Calculated properties

When Al2BaS2Se2 (No. 66) is calculated with PET-OMAD-S (machine-learned potential), the bulk modulus B is 31 GPa.
We ran DFT (PBEsol) on Ti2N2S (I4/mmm) and found that its bulk modulus B is 146 GPa.